HSE06 hybrid DFT run on H interstitial in amorphous In-Zn-O (In:Zn = 2:1), 168-atom model no. 5, EF = E_CBM, chemical potential from ½H2 (remark: a learned potential made the glass; the activation energy is too high, to judge by measurements) finished: E_f + Em (lowest formation energy, long-range migration barrier), q = +1 = -0.18 eV
r2SCAN meta-GGA run on oxygen vacancy in amorphous In–Ga–Zn–O (In:Ga:Zn = 3:1:2), 168-atom model no. 6, EF = E_CBM, chemical potential from ½O2 (remark: a learned potential made the glass; not checked against measurements; corrected for the glass's own relaxation; a lower path may be missing) finished: E_f + Em (lowest formation energy, long-range migration barrier), q = +2 = 2.99 eV
DD-PBE0 run on oxygen vacancy in amorphous In–Ga–Zn–O (In:Ga:Zn = 1:3:6), mean over samples, Fermi level at the conduction band minimum, against ½O2 (remark: a learned potential made the glass; not checked against measurements) finished: E_f + Em (lowest formation energy, long-range migration barrier), q = +2 = 5.14 eV
HISS run on H interstitial defect in a low-density amorphous InGaZnO4 network (5.24 g cm⁻³), mean over samples, Fermi level at the conduction band minimum, against ½H2 (remark: a learned potential made the glass; the activation energy is too high, to judge by measurements) finished: E_f + Em (lowest formation energy, long-range migration barrier), q = +1 = 0.81 eV
r2SCAN meta-GGA run on V_O in amorphous Ga-Zn-O (Ga:Zn = 1:2 at. ratio), 156-atom model no. 6, EF = E_CBM, chemical potential from ½O2 (remark: a learned potential made the glass; not checked against measurements) finished: E_f + Em (lowest formation energy, long-range migration barrier), q = +2 = 4.33 eV
HISS run on interstitial H in a non-crystalline In-Ga-Zn mixed oxide (In:Ga:Zn = 1:4:1 by moles of metal), 174-atom model no. 1, EF = E_CBM, chemical potential from ½H2 (remark: a learned potential made the glass; the activation energy is too high, to judge by measurements) finished: E_f + Em (lowest formation energy, long-range migration barrier), q = +1 = 1.15 eV
HSE06 hybrid DFT run on interstitial H in a non-crystalline In-Ga-Zn mixed oxide (In:Ga:Zn = 1:1:2 by moles of metal), 162-atom model no. 4, EF = E_CBM, chemical potential from ½H2 (remark: a learned potential made the glass; the activation energy is too high, to judge by measurements) finished: E_f + Em (lowest formation energy, long-range migration barrier), q = +1 = 0.27 eV
r2SCAN meta-GGA run on interstitial H in a non-crystalline In-Ga-Zn mixed oxide (In:Ga:Zn = 2:1:2 by moles of metal), 161-atom model no. 7, EF = E_CBM, chemical potential from ½H2 (remark: a learned potential made the glass; the activation energy is too high, to judge by measurements) finished: E_f + Em (lowest formation energy, long-range migration barrier), q = +1 = -0.16 eV
r2SCAN meta-GGA run on V_O in amorphous In-Ga-O (In:Ga = 3:1 at. ratio), 180-atom model no. 7, EF = E_CBM, chemical potential from ½O2 (remark: a learned potential made the glass; not checked against measurements) finished: E_f + Em (lowest formation energy, long-range migration barrier), q = +2 = 2.71 eV
HISS run on hydrogen interstitial (H_i) in amorphous In2O3, mean over samples, Fermi level at the conduction band minimum, against ½H2 (remark: a learned potential made the glass; the activation energy is too high, to judge by measurements) finished: E_f + Em (lowest formation energy, long-range migration barrier), q = +1 = 0.06 eV
r2SCAN meta-GGA run on oxygen vacancy in amorphous In–Ga–Zn–O (In:Ga:Zn = 2:3:1), 174-atom model no. 2, EF = E_CBM, chemical potential from ½O2 (remark: a learned potential made the glass; not checked against measurements; corrected for the glass's own relaxation) finished: E_f + Em (lowest formation energy, long-range migration barrier), q = +2 = 3.43 eV
r2SCAN meta-GGA run on H interstitial in amorphous In-Ga-O (In:Ga = 2:1), 180-atom model no. 6, EF = E_CBM, chemical potential from ½H2 (remark: a learned potential made the glass; the activation energy is too high, to judge by measurements) finished: E_f + Em (lowest formation energy, long-range migration barrier), q = +1 = 0.08 eV
HISS run on interstitial H in amorphous In-Ga-Zn oxide (In:Ga:Zn = 5:1:3), 168-atom sample no. 5, Fermi level at the conduction band minimum, against ½H2 (remark: a learned potential made the glass; the activation energy is too high, to judge by measurements) finished: E_f + Em (lowest formation energy, long-range migration barrier), q = +1 = 0.31 eV
r2SCAN meta-GGA run on H interstitial in amorphous Ga-Zn-O (Ga:Zn = 1:1), 162-atom model no. 5, EF = E_CBM, chemical potential from ½H2 (remark: a learned potential made the glass; the activation energy is too high, to judge by measurements) finished: E_f + Em (lowest formation energy, long-range migration barrier), q = +1 = 0.59 eV
DD-PBE0 run on oxygen vacancy in amorphous In–Ga–Zn–O (In:Ga:Zn = 1:3:2), 168-atom model no. 8, EF = E_CBM, chemical potential from ½O2 (remark: a learned potential made the glass; not checked against measurements) finished: E_f + Em (lowest formation energy, long-range migration barrier), q = +2 = 5.38 eV
HSE06 (relaxed in HSE06) run on H interstitial in amorphous In-Zn-O (In:Zn = 5:1), 174-atom model no. 2, EF = E_CBM, chemical potential from ½H2 (remark: a learned potential made the glass; the activation energy is too high, to judge by measurements) finished: E_f + Em (lowest formation energy, long-range migration barrier), q = +1 = -0.41 eV
r2SCAN meta-GGA run on interstitial H in a non-crystalline In-Ga-Zn mixed oxide (In:Ga:Zn = 4:1:1 by moles of metal), 174-atom model no. 6, EF = E_CBM, chemical potential from ½H2 (remark: a learned potential made the glass; the activation energy is too high, to judge by measurements) finished: E_f + Em (lowest formation energy, long-range migration barrier), q = +1 = -0.31 eV
HSE06 (relaxed in HSE06) run on oxygen vacancy in amorphous In–Ga–Zn–O (In:Ga:Zn = 1:2:1), 171-atom model no. 2, EF = E_CBM, chemical potential from ½O2 (remark: a learned potential made the glass; not checked against measurements; corrected for the glass's own relaxation) finished: E_f + Em (lowest formation energy, long-range migration barrier), q = +2 = 3.43 eV
DD-PBE0 run on an O vacancy in amorphous In-Ga-Zn oxide (In:Ga:Zn = 3:2:1), 174-atom sample no. 4, Fermi level at the conduction band minimum, against ½O2 (remark: a learned potential made the glass; not checked against measurements; corrected for the glass's own relaxation; a lower path may be missing) finished: E_f + Em (lowest formation energy, long-range migration barrier), q = +2 = 3.98 eV
DD-PBE0 run on H interstitial in amorphous Ga-Zn-O (Ga:Zn = 2:1), 168-atom model no. 2, EF = E_CBM, chemical potential from ½H2 (remark: a learned potential made the glass; the activation energy is too high, to judge by measurements) finished: E_f + Em (lowest formation energy, long-range migration barrier), q = +1 = 1.20 eV
HISS run on H interstitial in amorphous In-Ga-O (In:Ga = 1:5), 180-atom model no. 2, EF = E_CBM, chemical potential from ½H2 (remark: a learned potential made the glass; the activation energy is too high, to judge by measurements) finished: E_f + Em (lowest formation energy, long-range migration barrier), q = +1 = 1.32 eV
HSE06 (relaxed in HSE06) run on V_O in amorphous In-Ga-O (In:Ga = 1:1 at. ratio), 180-atom model no. 4, EF = E_CBM, chemical potential from ½O2 (remark: a learned potential made the glass; not checked against measurements; corrected for the glass's own relaxation) finished: E_f + Em (lowest formation energy, long-range migration barrier), q = +2 = 3.71 eV
HSE06 hybrid DFT run on H interstitial in amorphous In-Zn-O (In:Zn = 1:3), mean over samples, Fermi level at the conduction band minimum, against ½H2 (remark: a learned potential made the glass; the activation energy is too high, to judge by measurements) finished: E_f + Em (lowest formation energy, long-range migration barrier), q = +1 = 0.05 eV
HISS run on H interstitial in amorphous Ga-Zn-O (Ga:Zn = 5:1), 174-atom model no. 2, EF = E_CBM, chemical potential from ½H2 (remark: a learned potential made the glass; the activation energy is too high, to judge by measurements) finished: E_f + Em (lowest formation energy, long-range migration barrier), q = +1 = 1.33 eV